Calculated properties

r2SCAN meta-GGA run on Ca2RhAgC (P4/mmm) finished: average QTAIM atomic volume of Ca = 13.9 Å3, average QTAIM atomic volume of Rh = 25.9 Å3, average QTAIM atomic volume of Ag = 32.7 Å3, average QTAIM atomic volume of C = 14.4 Å3
r2SCAN meta-GGA run on KReF6 (R-3m) finished: average QTAIM atomic volume of K = 19.4 Å3, average QTAIM atomic volume of Re = 10.2 Å3, average QTAIM atomic volume of F = 15.3 Å3
r²SCAN+U run on Ra2NiPoO6 (R-3m) finished: average QTAIM atomic volume of Ra = 25.8 Å3, average QTAIM atomic volume of Ni = 8.9 Å3, average QTAIM atomic volume of Po = 11.4 Å3, average QTAIM atomic volume of O = 13.7 Å3
r²SCAN+rVV10 run on C8H14N18 (P21/c) finished: average QTAIM atomic volume of C = 9.3 Å3, average QTAIM atomic volume of H = 4.6 Å3, average QTAIM atomic volume of N = 12.9 Å3
r2SCAN meta-GGA run on CaCu2O4 (I41/amd) finished: average QTAIM atomic volume of Ca = 13.4 Å3, average QTAIM atomic volume of Cu = 10.0 Å3, average QTAIM atomic volume of O = 14.5 Å3
r2SCAN meta-GGA run on Y2Pt4AuSi3 (P-4m2) finished: average QTAIM atomic volume of Y = 14.7 Å3, average QTAIM atomic volume of Pt = 23.2 Å3, average QTAIM atomic volume of Au = 20.2 Å3, average QTAIM atomic volume of Si = 12.1 Å3
r²SCAN+rVV10 run on Fr2LiLaI6 (Fm-3m) finished: average QTAIM atomic volume of Fr = 48.1 Å3, average QTAIM atomic volume of Li = 4.1 Å3, average QTAIM atomic volume of La = 22.4 Å3, average QTAIM atomic volume of I = 53.5 Å3
r2SCAN meta-GGA run on MnFe2Rh3 (P4/mmm) finished: average QTAIM atomic volume of Mn = 10.8 Å3, average QTAIM atomic volume of Fe = 10.3 Å3, average QTAIM atomic volume of Rh = 17.0 Å3
r2SCAN meta-GGA run on cesium dihydrogen phosphate (CsH2PO4) (P21/m) finished: average QTAIM atomic volume of Cs = 36.4 Å3, average QTAIM atomic volume of H = 1.2 Å3, average QTAIM atomic volume of P = 2.9 Å3, average QTAIM atomic volume of O = 18.4 Å3
r²SCAN+rVV10 run on Cs2HgBr (Cmcm) finished: average QTAIM atomic volume of Cs = 45.5 Å3, average QTAIM atomic volume of Hg = 48.2 Å3, average QTAIM atomic volume of Br = 49.6 Å3
r²SCAN+U run on SrMo3O6(PO4)2 (P21/m) finished: average QTAIM atomic volume of Sr = 17.2 Å3, average QTAIM atomic volume of Mo = 10.0 Å3, average QTAIM atomic volume of P = 2.7 Å3, average QTAIM atomic volume of O = 15.2 Å3
r2SCAN meta-GGA run on SrPd5Si2 (Immm) finished: average QTAIM atomic volume of Sr = 17.9 Å3, average QTAIM atomic volume of Pd = 18.9 Å3, average QTAIM atomic volume of Si = 12.5 Å3
r2SCAN meta-GGA run on YTi2Ge2 (I4/mmm) finished: average QTAIM atomic volume of Y = 16.3 Å3, average QTAIM atomic volume of Ti = 13.5 Å3, average QTAIM atomic volume of Ge = 26.6 Å3
r2SCAN meta-GGA run on Ca3Mg2Ga4 (C2/m) finished: average QTAIM atomic volume of Ca = 15.7 Å3, average QTAIM atomic volume of Mg = 9.4 Å3, average QTAIM atomic volume of Ga = 37.6 Å3
r²SCAN+rVV10 run on AuIrTe2 (R-3m) finished: average QTAIM atomic volume of Au = 34.3 Å3, average QTAIM atomic volume of Ir = 20.2 Å3, average QTAIM atomic volume of Te = 26.4 Å3
r2SCAN meta-GGA run on Ca2CuTaO6 (P21/m) finished: average QTAIM atomic volume of Ca = 11.5 Å3, average QTAIM atomic volume of Cu = 8.9 Å3, average QTAIM atomic volume of Ta = 8.8 Å3, average QTAIM atomic volume of O = 13.0 Å3